* As2 Ni3 Sc1 (#12): r²SCAN volume 13.9 Å³/atom